Simulation summary

the (010) monoclinic Bi3Se3Te surface (space group P21/m) (film thickness 10.1 Å) was studied in r2SCAN, where its mean distance to the nearest neighbour equals 2.760 Å, its distance between the film's outermost nuclei equals 8.775 Å and its shortest distance between two atoms equals 2.641 Å.